First-principles data

formula	space group	case	method	result
SnGeS2	Cm	(010) surface, film thickness 7.8 Å	PBEsol	mean distance to the nearest neighbour 2.489 Å; distance between the film's outermost nuclei 6.253 Å; shortest distance between two atoms 2.422 Å
Ta3Cu	Pm-3m	(111) surface, film thickness 4.6 Å	PBEsol	mean distance to the nearest neighbour 2.721 Å; distance between the film's outermost nuclei 2.291 Å; shortest distance between two atoms 2.712 Å
HfZrTiN3	P3m1	(11-20) surface, film thickness 6.3 Å	r2SCAN	mean distance to the nearest neighbour 2.058 Å; distance between the film's outermost nuclei 4.849 Å; shortest distance between two atoms 1.925 Å
Ta2Co	I4/mcm	(101) surface, 3.8 Å film	PBEsol	mean distance to the nearest neighbour 2.357 Å; distance between the film's outermost nuclei 2.055 Å; shortest distance between two atoms 2.316 Å
TaW2N3	P-62m	(10-10) surface, film thickness 8.6 Å	PBEsol	mean distance to the nearest neighbour 2.113 Å; distance between the film's outermost nuclei 6.987 Å; shortest distance between two atoms 2.033 Å
rutile iridium dioxide	-	(100) surface, film thickness 9.1 Å	PBE	mean distance to the nearest neighbour 1.970 Å; distance between the film's outermost nuclei 8.812 Å; shortest distance between two atoms 1.960 Å
rhodium germanide	-	(001) film, thickness ≈ 10 Å, Sb substituted for the outermost Ge	PBE	mean distance to the nearest neighbour 2.499 Å; height between the outermost atoms 9.342 Å; distance from a replaced site to the nearest atom of the rest of the film 2.645 Å
tetragonal silicon disulfide	-	(110) surface, film thickness 13.3 Å	LDA	mean distance to the nearest neighbour 2.089 Å; distance between the film's outermost nuclei 12.60 Å; shortest distance between two atoms 1.940 Å
lanthanum tantalate	Cmc21	(010) surface, film thickness 22.5 Å	PBE	mean distance to the nearest neighbour 2.037 Å; distance between the film's outermost nuclei 20.69 Å; shortest distance between two atoms 1.881 Å
WMoTe4	Cm	sheet, layer count 1	rev-vdW-DF2	mean distance to the nearest neighbour 2.730 Å; height between the outermost atoms 3.635 Å; lattice constant a 3.532 Å; lattice constant b 6.119 Å
Janus SnSSe	-	sheet, 3 layers thick	r2SCAN+D3(BJ)	mean distance to the nearest neighbour 2.627 Å; height between the outermost atoms 15.25 Å; mean spacing of the layers 6.107 Å
orthorhombic barium iodide	-	(001) surface, film thickness 21.1 Å	PBEsol	mean distance to the nearest neighbour 3.448 Å; distance between the film's outermost nuclei 19.75 Å; shortest distance between two atoms 3.387 Å
W2MoSi6	C2/m	(100) surface, film thickness 3.9 Å	PBEsol	mean distance to the nearest neighbour 2.501 Å; distance between the film's outermost nuclei 2.472 Å; shortest distance between two atoms 2.459 Å
YCu	-	(110) film, thickness ≈ 7 Å, Sc substituted for the outermost Y	PBE	mean distance to the nearest neighbour 2.830 Å; height between the outermost atoms 4.473 Å; distance from a replaced site to the nearest atom of the rest of the film 2.833 Å
MgZr3	Pm-3m	(111) surface, film thickness 5.1 Å	PBEsol	mean distance to the nearest neighbour 2.929 Å; distance between the film's outermost nuclei 2.884 Å; shortest distance between two atoms 2.879 Å
zirconium disilicide	Fddd	(001) surface, film thickness 11.2 Å	PBEsol	mean distance to the nearest neighbour 2.568 Å; distance between the film's outermost nuclei 8.929 Å; shortest distance between two atoms 2.487 Å
NbRu3Al2	P-3m1	(10-10) surface, film thickness 15.0 Å	PBE	mean distance to the nearest neighbour 2.597 Å; distance between the film's outermost nuclei 13.56 Å; shortest distance between two atoms 2.554 Å
In2GaAs3	-	(11-20) film, ≈11-Å-thick layer, film plane {110} in the underlying cubic frame, outermost As exchanged for N	PBE	mean distance to the nearest neighbour 2.345 Å; height between the outermost atoms 8.482 Å; distance from a replaced site to the nearest atom of the rest of the film 1.906 Å
r-BN	R3m	sheet, 4 layers	rev-vdW-DF2	mean distance to the nearest neighbour 1.451 Å; height between the outermost atoms 9.806 Å; mean spacing of the layers 3.268 Å
copper chromium disulfide	R3m	(11-20) surface, film thickness 3.5 Å	PBEsol	mean distance to the nearest neighbour 2.216 Å; distance between the film's outermost nuclei 2.157 Å; shortest distance between two atoms 2.203 Å
GeBiSbTe4	Pm	sheet, 2 layers	rev-vdW-DF2	mean distance to the nearest neighbour 2.998 Å; height between the outermost atoms 25.18 Å; mean spacing of the layers 13.97 Å
wurtzite indium(III) nitride	P63mc	(10-10) surface, film thickness 9.3 Å	PBE	mean distance to the nearest neighbour 2.117 Å; distance between the film's outermost nuclei 7.255 Å; shortest distance between two atoms 2.061 Å
CoNiGeSi	Pmn21	(010) surface, film thickness 15.8 Å	PBEsol	mean distance to the nearest neighbour 2.287 Å; distance between the film's outermost nuclei 15.08 Å; shortest distance between two atoms 2.229 Å
CoWP	Pnma	(001) surface, 10.0 Å film	r2SCAN	mean distance to the nearest neighbour 2.241 Å; distance between the film's outermost nuclei 8.791 Å; shortest distance between two atoms 2.148 Å